First-principles data

formula & symmetry & system & method & remark & result \\
\hline
ScCuBaTe3 & Cmcm & (130) face & r²SCAN+rVV10 & - & E_surf 0.49 J/m2 \\
chalcopyrite InAgTe2 & - & - & the study of doping limits (r²SCAN+rVV10, against HSE06's band edges) & - & EF − EV at the p-type doping limit -0.11 eV; n-type pinning energy below the CBM 0.20 eV \\
Hf3MgN4 & Pm-3m & neutral missing N atom (v_N) & DFT-r2SCAN & - & vacancy-induced change in total magnetic moment 0.00 μ_B \\
Cu2SrO3 & Cmmm & - & r²SCAN+U & - & K0 108 GPa \\
MgZn4Se5 & I-4 & (100) surface & DFT-r2SCAN & - & E_surf 0.55 J/m2 \\
HgSrSiSe4 & Ama2 & As atom occupying a Se lattice site (As_Se) & the study of a defect (r²SCAN+rVV10, along one configuration coordinate) & - & HR factor of the defect 18.3; RT width of the acceptor PL band 0.36 eV \\
Sc2SeS2 & Immm & - & DFT-HSE06 & - & calculated direct gap Eg^dir 2.58 eV; calculated SOC-corrected band gap 2.08 eV \\
HfSnO4 & P2/c & - & DD-r²SCANH with spin-orbit coupling & - & calculated bandgap 6.28 eV \\
In3Y2 & P4/mbm & (100) face & DFT-r2SCAN & - & E_surf 1.00 J/m2 \\
HfMg2Sc2 & R-3m & - & DFT-r2SCAN & - & calculated bandgap 0.00 eV \\
Zr4BN3 & Pm-3m & dilute Sb solute & DFT-PBEsol & - & dilute heat of solution of Sb 4.25 eV; ΔH_sol(Sb) at saturation 5.65 eV; ΔV_rel(Sb) 23.6 Å3 \\
Sr2YSbO6 & P21/c & - & derived from a search for surface states (r²SCAN) & may differ on a face or cut of like energy & surface-to-bulk band gap ratio (semilocal DFT) 58 % \\